{"compound": "IrAl3", "space_group": "P63/mmc", "system": "(0001) surface, 11.6 Å film", "method": "r2SCAN", "E_surf [J/m2]": 1.52}
{"compound": "Ga₃N₂P", "space_group": "P3m1", "system": "(112̄0) facet, 10.2 Å slab", "method": "r2SCAN+D3(BJ)-ATM", "E_surf [J/m2]": 0.79}
{"compound": "As₂Ba₄O", "space_group": "I4mm", "system": "(100) facet, 12.6 Å slab", "method": "PBEsol", "E_surf [J/m2]": 0.58}
{"compound": "intermetallic Ba₅Ag", "space_group": "P4/mmm", "system": "(110) facet, 8.8 Å slab", "method": "r2SCAN", "E_surf [J/m2]": 0.34}
{"compound": "Sr2Cu6As5", "space_group": "I4/mmm", "system": "(101) surface, 4.1 Å film", "method": "r2SCAN", "E_surf [J/m2]": 0.79}
{"compound": "manganese nitride Mn₈N", "space_group": "Fm3̄m", "system": "(111) facet, 16.5 Å slab", "method": "PBEsol", "remark": "doubtful", "E_surf [J/m2]": 3.17}
{"compound": "HgZn4Te5", "space_group": "Imm2", "system": "(100) surface, 8.7 Å film", "method": "PBEsol+U", "remark": "doubtful: it includes the strain energy of another functional's geometry", "E_surf [J/m2]": 0.30}
{"compound": "intermetallic Pd₃In", "space_group": "P6₃/mmc", "system": "(0001) facet, 11.3 Å slab", "method": "rev-vdW-DF2", "remark": "doubtful: it includes the strain energy of another functional's geometry", "E_surf [J/m2]": 1.43}
{"compound": "HRbS", "space_group": "R3m", "system": "(112̄0) facet, 10.3 Å slab", "method": "HSE12s", "remark": "doubtful: it includes the strain energy of another functional's geometry", "E_surf [J/m2]": 0.18}
{"compound": "intermetallic Sc₅RhAg₄", "space_group": "P4/mmm", "system": "(101) facet, 6.5 Å slab", "method": "MACE-MPA-0 (machine-learned potential)", "E_surf [J/m2]": 1.23}
{"compound": "calcium ruthenium rhodium oxide Ca₂RuRhO₆", "space_group": "C2/m", "system": "(110) facet, 5.9 Å slab", "method": "WC", "remark": "doubtful: it includes the strain energy of another functional's geometry", "E_surf [J/m2]": 1.65}
{"compound": "intermetallic Ni₄Al", "space_group": "I4/m", "system": "(001) facet, 3.5 Å slab", "method": "r2SCAN+rVV10", "E_surf [J/m2]": 2.70}
{"compound": "ClH₂O₂Yb", "space_group": "P2₁/m", "system": "(010) facet, 7.0 Å slab", "method": "SOGGA", "remark": "doubtful: it includes the strain energy of another functional's geometry", "E_surf [J/m2]": 0.58}
{"compound": "intermetallic Mg₄IrPdIn₂", "space_group": "P6̄m2", "system": "(112̄0) facet, 11.5 Å slab", "method": "MACE-MPA-0 (machine-learned potential)", "E_surf [J/m2]": 0.84}
{"compound": "intermetallic AuGa", "space_group": "P6₃/mmc", "system": "(112̄0) facet, 7.7 Å slab", "method": "HSE06", "remark": "doubtful: it includes the strain energy of another functional's geometry", "E_surf [J/m2]": 0.83}
{"compound": "intermetallic ScTi₄Ir₅", "space_group": "P4/mmm", "system": "(110) facet, 6.2 Å slab", "method": "HSE06", "remark": "doubtful: it includes the strain energy of another functional's geometry", "E_surf [J/m2]": 2.34}